- amorphous In-Zn oxide (In:Zn = 1:1), O atom (bonded to 4 In; 3.47 Å from the defect) at an O vacancy (charge 0; the missing O was bonded to 3 In; nearest metals In at 1.8 Å, In at 1.9 Å, In at 2.7 Å, Zn at 3.0 Å and Zn at 3.3 Å): HSE06 on r²SCAN geometries (remark: such values missed their lab check; a learned potential made the glass) quadrupole coupling C_Q of ¹⁷O -2.11 MHz
- gas-phase ion-pair formation e⁻ + Ge(OMe)4 → Ge(OMe)3⁻ + OCH3⁺ (rearranged) + e⁻: ωB97M-V//ωB97X-D3(BJ) (remark: not checked against measurements) thermochemical threshold energy at 0 K 8.37 eV
- scission by aqueous HF2⁻ of the Zr–N bond in a Zr(OH)3-NHZr(OH)3 cluster modeling the oxidized surface of zirconium nitride, with 3 extra explicit water molecules and 1 M etchant, route where the new group first attaches to the metal: PBE0-D3(BJ)/SMD//B3LYP-D4 (remark: this method missed its lab check; rough, as its top isn't a saddle; the metal has fewer neighbors than in many solids, so may react far more easily than its film; the metal may hold too few waters; ωB97M-V's barriers on metals are below measured ones; forms with a further bridge, which can be much lower, were left out) Gibbs energy barrier at 25 °C (largest rise from the reactants or any minimum reached first) 55.7 kJ/mol, log10 of the Eyring rate per bond in s⁻¹ (25 °C, 1 mol/L of etchant) 3.0
- Si–Si bond breaking by H3PO4 attack on SiH(SiH3)(OH)-SiH3 in water (cluster model for Si), 3 additional explicit water molecules, 1 M etchant, direct pathway without adduct formation: ωB97M-V/SMD//B3LYP-D4 (remark: this method missed its lab check) Gibbs energy barrier at 25 °C (largest rise from the reactants or any minimum reached first) 107.6 kJ/mol, log10 of the Eyring rate per bond in s⁻¹ (25 °C, 1 mol/L of etchant) -6.1, log10 of the second-order Eyring rate constant per bond in L mol⁻¹ s⁻¹ (25 °C, dilute limit) -6.1